Computed values

Compound, Space group, experimental value, Method, Remark, Result
monoclinic V2O5(001)/orthorhombic TlF(001) interface, -, -, r2SCAN+rVV10 with HSE06 band edges, -, ΔE_v (V2O5 relative to TlF) -2.06 eV; ΔE_c (V2O5 relative to TlF) -2.72 eV
cubic HfRu(110) on trirutile ZnSb2O6(100), -, -, r2SCAN+rVV10, -, minimum interfacial distance 2.03 Å; interface dipole (ID) -1.51 eV
Cr(110)–LaAlO3(11−20) interface, -, -, r2SCAN+rVV10, this method failed a lab check: a work of adhesion's change between two substrates, reversible work per unit area to separate the interface into two free surfaces 1.89 J m-2; adhesion work (no more than twice the surface energy of the metal) 1.89 J m-2; contact angle θ 113 °
1T'-MoTe2(001)/hexagonal K3Sb(0001) contact, -, -, r2SCAN+rVV10 with HSE06 band edges, this method failed a lab check: a barrier's change between two metals on one substrate, φ_Bn 0.656 eV; φ_Bp 0.213 eV
hexagonal AlN(10-10) on trigonal MgAl2C2(10-11), -, -, r2SCAN+rVV10, -, work per unit area to separate the interface into two free surfaces 1.48 J m-2; minimum interfacial distance 1.93 Å; interface dipole (ID) 0.0280 eV
rock-salt KF(100) on orthorhombic Li2PdO2(001), -, -, r2SCAN+rVV10, -, work per unit area to separate the interface into two free surfaces 0.846 J m-2; minimum interfacial distance 1.96 Å; interface dipole (ID) -1.99 eV
LaPtBeO, "P4/nmm, no. 129", -, PBEsol, -, bulk modulus K 99 GPa
NaSi2N3, "P31, no. 144", -, HSE06, -, theoretical band gap 5.59 eV
tetragonal WO3(001)/cubic Lu2O3(100) interface, -, -, r2SCAN+rVV10 with HSE06 band edges, -, ΔE_v (WO3 relative to Lu2O3) -0.583 eV; ΔE_c (WO3 relative to Lu2O3) -4.63 eV
delta-MoN, "P63mc, no. 186", MoN (phase not stated): formation enthalpy -70 kJ/mol, HSE06, -, ΔE_f -0.41 eV/atom
cubic RhSi(110) on cubic SrTiO3(110), -, -, r2SCAN+rVV10, this method failed a lab check: work of separation, work per unit area to separate the interface into two free surfaces 1.36 J m-2
Mo/InGaP2(110) interface, -, -, r2SCAN with HSE06 band edges, this method failed a lab check: a barrier's change between two contacts on one III–V crystal; this method failed a lab check: a barrier's change between two nitrides or other such compounds on Si or Ge, φ_Bn 0.846 eV; φ_Bp 0.887 eV